A neutral Si-on-Sn antisite defect (Si_Sn) in ordered Si0.5Ge0.375Sn0.125 (Amm2) (relative to the pure elements, supercell of 32 atoms) was studied in r2SCAN+SOC (remark: doubtful: it includes the strain energy of another functional's geometry), where its energy of formation equals -0.6 eV.
Within PET-OMat-S (machine-learned potential), a neutral Ni vacancy (V_Ni) (8-fold site) in Ni5Ge3 (P6_3/mcm) (32-atom cell, Ni-rich growth conditions) is found to have an energy of formation of 0.4 eV.
Within DFT (LDA), a neutral Ge vacancy (site 5 of 8) in SnGe8Si3 (Pm) (24-atom cell, from the pure elements) (remark: doubtful: it includes the strain energy of another functional's geometry) is found to have an energy of formation of 1.5 eV.
Within DFT (r2SCAN), a neutral Hf vacancy (V_Hf) (8-fold site) in a sheet of Hf3Se2 (20-atom cell, Hf-rich growth conditions) is found to have an energy of formation of 1.9 eV.
Within r2SCAN+SOC, a neutral Sb-on-Ge antisite defect (Sb_Ge) (site 2 of 2) in La8Ge5Sb (I-4) (relative to the pure elements, supercell of 28 atoms) (remark: doubtful: it includes the strain energy of another functional's geometry) is found to have an energy of formation of -0.8 eV.
Within hybrid DFT (HSE06), a neutral Hf vacancy (V_Hf) (site 3 of 3) in Hf5TaC4N2 (P-3m1) (relative to the pure elements, supercell of 36 atoms) (remark: doubtful: it includes the strain energy of another functional's geometry) is found to have an energy of formation of 5.3 eV.
Within DFT-PBEsol, a neutral Rh vacancy in RuRh4 (C2/m) (30-atom cell, Rh-rich) is found to have an energy of formation of 2.2 eV.
A neutral Hf vacancy (site 2 of 2) in Hf3ZrCo4 (R-3m) (32-atom cell, from the pure elements) was studied in DFT (r2SCAN), where its energy of formation equals 3.2 eV.
Within PET-OMat-S+D3(BJ) (machine-learned potential), a neutral S vacancy (V_S) (next to 4 Mg) in ordered Mg0.5Cd0.5S (R3m) (relative to the pure elements, supercell of 32 atoms) is found to have an energy of formation of 4.7 eV.
A neutral La vacancy (V_La) in lanthanum copper oxytelluride (P4/nmm) (relative to the pure elements, supercell of 32 atoms) was studied in DFT (r2SCAN), where its energy of formation equals 7.5 eV.
A neutral vanadium vacancy (Vac_V) in ordered VW2.5Mo2.5 (C2/m) (relative to the pure elements, supercell of 36 atoms) was studied in PET-MAD-S 1.6 (machine-learned potential), where its energy of formation equals 3.9 eV.
Within r2SCAN+rVV10, a neutral Rh-on-Ir antisite defect (Rh_Ir) in Mg3Ir2RhSn3 (P-62m) (relative to the pure elements, supercell of 27 atoms) (remark: doubtful: it includes the strain energy of another functional's geometry) is found to have an energy of formation of -0.2 eV.
A neutral Ni self-interstitial (Ni_i) in Co5NiSe8 (I-4m2) (relative to the pure elements, supercell of 28 atoms) was studied in hybrid DFT (HSE06) (remark: doubtful: it includes the strain energy of another functional's geometry), where its energy of formation equals 0.5 eV.
Within DFT-PBEsol, a neutral Sr vacancy (V_Sr) in Sr2HfSnO6 (P2_1/c) (relative to the pure elements, supercell of 40 atoms) is found to have an energy of formation of 9.3 eV.
A neutral In-on-Al antisite (site 2 of 4) in In2Al2N3P (Pm) (32-atom cell, from the pure elements) was studied in SevenNet-0 (machine-learned potential), where its energy of formation equals 2.9 eV.
A neutral F vacancy (Vac_F) (site 5 of 6) in BaVSnF6 (P1) (relative to the pure elements, supercell of 27 atoms) was studied in DFT (r2SCAN) (remark: doubtful: it includes the strain energy of another functional's geometry), where its energy of formation equals 5.4 eV.
Within hybrid DFT (HSE06), a neutral Si-on-Ge antisite defect (Si_Ge) in Sn2GeSi9 (Pmm2) (relative to the pure elements, supercell of 48 atoms) (remark: doubtful: it includes the strain energy of another functional's geometry) is found to have an energy of formation of 0.0 eV.
Within hybrid DFT (HSE06), a neutral Cu vacancy (V_Cu) in Ta3Cu2 (I4/mmm) (25-atom cell, Cu-rich growth conditions) (remark: doubtful: it includes the strain energy of another functional's geometry) is found to have an energy of formation of 1.6 eV.
A neutral Zr vacancy (3-fold site) in Zr5S2 (P-1) (28-atom cell, S-rich) was studied in hybrid DFT (HSE06) (remark: doubtful: it includes the strain energy of another functional's geometry), where its energy of formation equals 1.1 eV.
Within DFT (r2SCAN), a neutral Ag interstitial in Pd2AgSn (P4/mmm) (32-atom cell, from the pure elements) (remark: doubtful: a label or description may not fit the structure that was computed) is found to have an energy of formation of 3.0 eV.
Within mBEEF, a neutral Fe vacancy (14-fold site) in Fe6BSi2 (P31m) (27-atom cell, from the pure elements) (remark: doubtful: it includes the strain energy of another functional's geometry) is found to have an energy of formation of 2.1 eV.
Within MACE-MPA-0 (machine-learned potential), a neutral Ca vacancy (V_Ca) in CaLaRh4In2 (P-6m2) (relative to the pure elements, supercell of 32 atoms) is found to have an energy of formation of 3.0 eV.
A neutral Ge vacancy (V_Ge) in ordered Ge0.125Si0.875 (P-4m2) (64-atom cell, Ge-rich growth conditions) was studied in optB88-vdW (remark: doubtful: it includes the strain energy of another functional's geometry), where its energy of formation equals 3.0 eV.
A neutral S-on-Sn antisite defect (S_Sn) in Ba3SnS4 (Pmm2) (relative to the pure elements, supercell of 32 atoms) was studied in r2SCAN+SOC, where its energy of formation equals 0.1 eV.
Within DFT (r2SCAN), a neutral Y self-interstitial (Y_i) in CaLa9Y2 (P4/mmm) (relative to the pure elements, supercell of 24 atoms) is found to have an energy of formation of 1.0 eV.
Within DFT (r2SCAN), a neutral Se-on-Pb antisite defect (Se_Pb) (site 5 of 5) in ordered PbSe0.75Te0.25 (C2/m) (relative to the pure elements, supercell of 32 atoms) is found to have an energy of formation of 2.0 eV.
A neutral Te interstitial in CdZn4Te5 (I-4) (30-atom cell, from the pure elements) was studied in MACE-MPA-0 (machine-learned potential), where its energy of formation equals 2.2 eV.
Within hybrid DFT (HSE06), a neutral Hf-on-Ru antisite defect (Hf_Ru) in HfRuNiSi2 (I-4m2) (relative to the pure elements, supercell of 25 atoms) (remark: doubtful: it includes the strain energy of another functional's geometry) is found to have an energy of formation of 2.5 eV.
Within r2SCAN+D3(BJ)-ATM+SOC, a neutral Ta-on-Ti antisite defect (Ta_Ti) (next to 4 Ge and 6 Si) in Ti3TaGe2Si6 (C222) (relative to the pure elements, supercell of 48 atoms) is found to have an energy of formation of 0.4 eV.
A neutral As vacancy (V_As) (site 1 of 4) in BeAs2 (P2_1/c) (48-atom cell, As-rich growth conditions) was studied in DFT (r2SCAN), where its energy of formation equals 3.0 eV.
Within PET-OMat-S (machine-learned potential), a neutral Hg vacancy (V_Hg) in HgZn2STe2 (P3m1) (relative to the pure elements, supercell of 24 atoms) is found to have an energy of formation of 0.6 eV.
A neutral Ta vacancy (V_Ta) in Ta2ReS5Se (Cm) (relative to the pure elements, supercell of 36 atoms) was studied in rVV10, where its energy of formation equals 6.1 eV.